Simulation summary

With r²SCAN, we obtain for LaNbPt2Sn2 [Pmn21] an unsigned quadrupole coupling constant (QCC) of Nb of 18.9 MHz and a highest Nb NQR frequency of 3.14 MHz.
With r²SCAN, we obtain for GaPdMg4 [I422] an unsigned quadrupole coupling constant (QCC) of Pd of 49.6 MHz, a highest Pd NQR frequency of 14.9 MHz, an EFG V_zz (Ga) of -5.35 ×10²¹ V/m², an EFG asymmetry (Ga) of 0.00, an unsigned quadrupole coupling constant (QCC) of Ga of 22.1 MHz and a highest Ga NQR frequency of 11.1 MHz.
With r²SCAN, we obtain for Ba2Ru4Ge3As [Amm2] an unsigned quadrupole coupling constant (QCC) of As of 33.4 MHz and a highest As NQR frequency of 16.9 MHz.
With r²SCAN, we obtain for Pb2BaBrF5 [P4/nmm] an unsigned quadrupole coupling constant (QCC) of Br of 16.8 MHz and a highest Br NQR frequency of 8.38 MHz.
Calculations on Fe(BC4N4)2·2H2O [I-42d] with r2SCAN+rVV10 yield an unsigned quadrupole coupling constant (QCC) of H of 0.227 MHz and a highest H NQR frequency of 0.179 MHz.
Calculations on InAuCuPt [I-4m2] with r²SCAN yield an unsigned quadrupole coupling constant (QCC) of In of 80.7 MHz and a highest In NQR frequency of 13.5 MHz.
Calculations on TaBaN2 [Cmce] with r²SCAN yield an unsigned quadrupole coupling constant (QCC) of Ta of 2644 MHz and a highest Ta NQR frequency of 567 MHz.
With r²SCAN, we obtain for PtNiV [Imm2] an unsigned quadrupole coupling constant (QCC) of Ni of 9.52 MHz and a highest Ni NQR frequency of 5.19 MHz.
Calculations on MnZnMg14O16 [P4/mmm] with r2SCAN+U yield an unsigned quadrupole coupling constant (QCC) of Mn of 15.1 MHz and a highest Mn NQR frequency of 4.52 MHz.
Calculations on ZnRh3Sc2 [P-3m1] with r²SCAN yield an unsigned quadrupole coupling constant (QCC) of Zn of 2.89 MHz and a highest Zn NQR frequency of 0.868 MHz.
With r²SCAN, we obtain for MgGeO3 (magnesium metagermanate) [Pmma] an unsigned quadrupole coupling constant (QCC) of Ge of 37.3 MHz and a highest Ge NQR frequency of 5.96 MHz.
With r²SCAN, we obtain for PdRh3Ba2Sb4 [P-4m2] an unsigned quadrupole coupling constant (QCC) of Pd of 60.2 MHz and a highest Pd NQR frequency of 18.1 MHz.